Calculated properties

Cs₈Rb₉O₄ (P-3) (wavelength: 633, thickness: 10) was studied in DFT-r2SCAN, where its redness (a*) equals 13, its yellowness (b*) equals 43, its chroma equals 45, its solar-weighted absorptance of a planar surface equals 52 %, its light transmittance τv of a layer of thickness 10 nm under daylight illumination equals 90 % and its width of the energy window where the principal components of Re ε differ in sign equals 0.11 eV. BSb₃N (P321) (wavelength: 633, thickness: 10) was studied in DFT-PBEsol, where its redness (a*) equals 2, its yellowness (b*) equals 4, its chroma equals 4, its solar-weighted absorptance of a planar surface equals 18 %, its light transmittance τv of a layer of thickness 10 nm under daylight illumination equals 26 % and its width of the energy window where the principal components of Re ε differ in sign equals 0.00 eV. Cs₂GaO₂ (Ibam) (wavelength: 555, thickness: 200) was studied in DFT-r2SCAN, where its redness (a*) equals 14, its yellowness (b*) equals 14, its chroma equals 20, its solar-weighted absorptance of a planar surface equals 75 %, its light transmittance τv of a layer of thickness 200 nm under daylight illumination equals 40 % and its width of the energy window where the principal components of Re ε differ in sign equals 0.00 eV. Na₄Bi₂O (P2/m) (wavelength: 633, thickness: 10) was studied in DFT-r2SCAN, where its redness (a*) equals -1, its yellowness (b*) equals 1, its chroma equals 2, its solar-weighted absorptance of a planar surface equals 35 %, its light transmittance τv of a layer of thickness 10 nm under daylight illumination equals 73 % and its width of the energy window where the principal components of Re ε differ in sign equals 1.87 eV. Sr₈MnGe (P4/nmm) (wavelength: 555, thickness: 10) was studied in DFT-r2SCAN, where its redness (a*) equals -1, its yellowness (b*) equals 5, its chroma equals 5, its solar-weighted absorptance of a planar surface equals 47 %, its light transmittance τv of a layer of thickness 10 nm under daylight illumination equals 50 % and its width of the energy window where the principal components of Re ε differ in sign equals 0.00 eV. Ba₃FeMo₂O₉ (P4/mmm) (wavelength: 555, thickness: 200) was studied in DFT-r2SCAN, where its redness (a*) equals -2, its yellowness (b*) equals -22, its chroma equals 22, its solar-weighted absorptance of a planar surface equals 60 %, its light transmittance τv of a layer of thickness 200 nm under daylight illumination equals 33 % and its width of the energy window where the principal components of Re ε differ in sign equals 0.25 eV. Li₁₃Mg₃Pd₅Ge₅Te₃ (R3m) (wavelength: 633, thickness: 10) was studied in DFT-PBEsol, where its redness (a*) equals 3, its yellowness (b*) equals -21, its chroma equals 21, its solar-weighted absorptance of a planar surface equals 48 %, its light transmittance τv of a layer of thickness 10 nm under daylight illumination equals 75 % and its width of the energy window where the principal components of Re ε differ in sign equals 0.19 eV. Li₂Ca₆Sc₄O₁₁ (R-3m) (wavelength: 555, thickness: 200) was studied in DFT-PBEsol, where its redness (a*) equals 16, its yellowness (b*) equals 12, its chroma equals 20, its solar-weighted absorptance of a planar surface equals 66 %, its light transmittance τv of a layer of thickness 200 nm under daylight illumination equals 9 % and its width of the energy window where the principal components of Re ε differ in sign equals 0.32 eV. LuMgHf₂N₄ (Imma) (wavelength: 633, thickness: 10) was studied in DFT-PBEsol, where its redness (a*) equals -6, its yellowness (b*) equals -25, its chroma equals 26, its solar-weighted absorptance of a planar surface equals 52 %, its light transmittance τv of a layer of thickness 10 nm under daylight illumination equals 90 % and its width of the energy window where the principal components of Re ε differ in sign equals 0.00 eV. Within DFT-PBEsol, Li₂AuSn (F-43m) (wavelength: 633, thickness: 10) is found to have a redness (a*) of 43, a yellowness (b*) of -20, a chroma of 47, a solar-weighted absorptance of a planar surface of 33 %, a light transmittance τv of a layer of thickness 10 nm under daylight illumination of 76 % and a width of the energy window where the principal components of Re ε differ in sign of 0.00 eV. Within DFT-r2SCAN, YTa₂O₆ (Pmc2₁) (wavelength: 633, thickness: 10) is found to have a redness (a*) of 13, a yellowness (b*) of -13, a chroma of 19, a solar-weighted absorptance of a planar surface of 73 %, a light transmittance τv of a layer of thickness 10 nm under daylight illumination of 94 % and a width of the energy window where the principal components of Re ε differ in sign of 0.05 eV. Within DFT-r2SCAN, Ca₇Nb₈O₂₄ (Pm) (wavelength: 633, thickness: 10) is found to have a redness (a*) of 38, a yellowness (b*) of -10, a chroma of 39, a solar-weighted absorptance of a planar surface of 56 %, a light transmittance τv of a layer of thickness 10 nm under daylight illumination of 95 % and a width of the energy window where the principal components of Re ε differ in sign of 0.00 eV. Within DFT-r2SCAN, RbBa₃Ca₁₂Nb₁₆O₄₈ (Fm-3) (wavelength: 633, thickness: 10) is found to have a redness (a*) of 70, a yellowness (b*) of 25, a chroma of 74, a solar-weighted absorptance of a planar surface of 41 %, a light transmittance τv of a layer of thickness 10 nm under daylight illumination of 98 % and a width of the energy window where the principal components of Re ε differ in sign of 0.00 eV. Within DFT-PBEsol, MgPtSn (F-43m) (wavelength: 633, thickness: 10) is found to have a redness (a*) of -2, a yellowness (b*) of 52, a chroma of 52, a solar-weighted absorptance of a planar surface of 26 %, a light transmittance τv of a layer of thickness 10 nm under daylight illumination of 64 % and a width of the energy window where the principal components of Re ε differ in sign of 0.00 eV. MnSc₄Zr₃N₈ (R-3m) (wavelength: 633, thickness: 10) was studied in DFT-r2SCAN, where its redness (a*) equals -3, its yellowness (b*) equals -17, its chroma equals 17, its solar-weighted absorptance of a planar surface equals 58 % and its light transmittance τv of a layer of thickness 10 nm under daylight illumination equals 81 %. Within DFT-r2SCAN, NaFeNb2O6 (P42/nmc) (wavelength: 633, thickness: 10) is found to have a redness (a*) of -4, a yellowness (b*) of -11, a chroma of 12, a solar-weighted absorptance of a planar surface of 72 %, a light transmittance τv of a layer of thickness 10 nm under daylight illumination of 90 % and an average 400–700 nm optical absorption per particle volume for a small spherical nanoparticle in water of 4.7 μm² per μm³. Ca₂BiMnSe₄ (P4/mmm) (wavelength: 633, thickness: 10) was studied in r2SCAN+rVV10, where its redness (a*) equals -12, its yellowness (b*) equals -26, its chroma equals 29, its solar-weighted absorptance of a planar surface equals 47 %, its light transmittance τv of a layer of thickness 10 nm under daylight illumination equals 83 % and its average 400–700 nm optical absorption per particle volume for a small spherical nanoparticle in water equals 9.9 μm² per μm³. Within DFT-PBEsol, K3C4S (R-3m) (wavelength: 1064, thickness: 10) is found to have a redness (a*) of 1, a yellowness (b*) of -13, a chroma of 13, a solar-weighted absorptance of a planar surface of 68 %, a light transmittance τv of a layer of thickness 10 nm under daylight illumination of 91 % and a width of the energy window where the principal components of Re ε differ in sign of 0.39 eV. Within DFT-r2SCAN, Ca₃NdTbTe₃Se₂ (R3m) (wavelength: 633, thickness: 10) is found to have a redness (a*) of 4, a yellowness (b*) of -15, a chroma of 15, a solar-weighted absorptance of a planar surface of 65 %, a light transmittance τv of a layer of thickness 10 nm under daylight illumination of 90 % and a width of the energy window where the principal components of Re ε differ in sign of 0.65 eV. Mo₂C₈O₂NCl₄ (Amm2) (wavelength: 633, thickness: 10) was studied in DFT-r2SCAN, where its redness (a*) equals 1, its yellowness (b*) equals 27, its chroma equals 27, its solar-weighted absorptance of a planar surface equals 61 %, its light transmittance τv of a layer of thickness 10 nm under daylight illumination equals 95 % and its width of the energy window where the principal components of Re ε differ in sign equals 2.09 eV. LiMgAu₂Sn₂ (P-4m2) (wavelength: 633, thickness: 10) was studied in DFT-PBEsol, where its redness (a*) equals 16, its yellowness (b*) equals 30, its chroma equals 35, its solar-weighted absorptance of a planar surface equals 29 %, its light transmittance τv of a layer of thickness 10 nm under daylight illumination equals 65 % and its width of the energy window where the principal components of Re ε differ in sign equals 0.00 eV. Within r2SCAN+rVV10, InGaHf3N3SeCl (P-3) (wavelength: 633, thickness: 10) is found to have a redness (a*) of -3, a yellowness (b*) of 51, a chroma of 51, a solar-weighted absorptance of a planar surface of 42 %, a light transmittance τv of a layer of thickness 10 nm under daylight illumination of 66 % and a width of the energy window where the principal components of Re ε differ in sign of 1.65 eV. AgCuHgGaS₄ (I-4) (wavelength: 1064, thickness: 10) was studied in DFT-r2SCAN, where its redness (a*) equals -5, its yellowness (b*) equals -8, its chroma equals 10, its solar-weighted absorptance of a planar surface equals 72 %, its light transmittance τv of a layer of thickness 10 nm under daylight illumination equals 83 % and its width of the energy window where the principal components of Re ε differ in sign equals 0.00 eV. Within DFT-PBEsol, Sr₃LaO₄ (Pm-3m) (wavelength: 555, thickness: 200) is found to have a redness (a*) of -4, a yellowness (b*) of 13, a chroma of 14, a solar-weighted absorptance of a planar surface of 57 %, a light transmittance τv of a layer of thickness 200 nm under daylight illumination of 11 % and a width of the energy window where the principal components of Re ε differ in sign of 0.00 eV.